## SrZrF6 (Cmme), (201) surface, ending in 2 F over 2 F and 2 F, from the bulk band edges
r2SCAN meta-GGA results
valence band maximum below the vacuum level: 9.35 eV

## SrMnAsF (P4/nmm), (101) surface, ending in Sr over MnF
r2SCAN meta-GGA results
local moment on the manganese atoms nearest the surface: 4.04 Bohr magnetons

## Bi3InS6 (Cmc21), (110) face, terminated by S over Bi
r2SCAN+rVV10 results
specific surface energy: 0.42 J/m2

## Heusler Fe2VAl, (110) face, terminated by Fe2VAl over Fe2VAl, from the bulk band edges
r2SCAN meta-GGA results
valence band maximum below the vacuum level: 4.80 eV

## A15 Nb3Ga (Pm-3n), (110) surface, ending in Nb over Nb and Nb
r2SCAN meta-GGA results
work function φ: 3.61 eV

## PtSiSb (Pbca), Ge on Sb's site, in the growth that favours it most
r2SCAN with HSE06 band edges results
formation energy for EF in the middle of the band gap: 0.41 eV

## Ag2PdF4 (I4/mmm), (301) face, terminated by 2 F (out of AgF2) over Ag (out of AgF2) and Pd, from the bulk band edges
r2SCAN meta-GGA results
electron affinity χ: 5.02 eV

## Ni (nickel), interstitial oxygen diffusion
r2SCAN meta-GGA results
migration barrier for 3D diffusion: 0.70 eV